[DFT-r2SCAN] MgAlGe (Pnma): nearest neighbours (Al–Ge) = 2.59 Å, nearest neighbours (Mg–Ge) = 2.81 Å
[DFT-r2SCAN] Ba2YTaO6 (Fm-3m): nearest neighbours (Ta–O) = 1.99 Å, nearest neighbours (Y–O) = 2.24 Å, nearest neighbours (Ba–O) = 2.99 Å
[DFT-r2SCAN] LaMg14Al (Amm2): nearest neighbours (Mg–Al) = 3.00 Å, nearest neighbours (Mg–Mg) = 3.09 Å, nearest neighbours (La–Al) = 3.20 Å
[DFT-r2SCAN] Zr2IrSi (Amm2): nearest neighbours (Ir–Si) = 2.56 Å, nearest neighbours (Zr–Ir) = 2.75 Å
[r2SCAN+U] Cs2MgV3F12 (C2/m): nearest neighbours (V–F) = 1.92 Å, nearest neighbours (Mg–F) = 1.97 Å, nearest neighbours (Cs–F) = 3.14 Å
[r2SCAN+rVV10] C2H8CuMoN2O4 (P21/c): nearest neighbours (N–H) = 1.02 Å, nearest neighbours (H–C) = 1.09 Å, nearest neighbours (Mo–O) = 1.75 Å, nearest neighbours (Cu–O) = 1.94 Å
[DFT-r2SCAN] Co5Ga3Sn2 (Cmcm): nearest neighbours (Co–Ga) = 2.39 Å, nearest neighbours (Co–Co) = 2.54 Å, nearest neighbours (Co–Sn) = 2.56 Å
[r2SCAN+rVV10] Pb4CdTe5 (I4/mmm): nearest neighbours (Cd–Te) = 2.98 Å, nearest neighbours (Pb–Te) = 3.11 Å
[r2SCAN+rVV10] Sr4SiAs4 (P-43n): nearest neighbours (Si–As) = 2.37 Å, nearest neighbours (Sr–As) = 3.15 Å, nearest neighbours (Sr–Si) = 3.16 Å
[r2SCAN+rVV10] Hf3ZrBi4 (Pmmn): nearest neighbours (Hf–Bi) = 2.99 Å, nearest neighbours (Zr–Bi) = 2.99 Å
[DFT-r2SCAN] Ti2TaPd8 (C2/m): nearest neighbours (Ti–Pd) = 2.60 Å, nearest neighbours (Ta–Pd) = 2.72 Å
[r2SCAN+U] PbCo2(AsO4)2 (R-3): nearest neighbours (As–O) = 1.66 Å, nearest neighbours (Co–O) = 2.07 Å, nearest neighbours (Pb–O) = 2.90 Å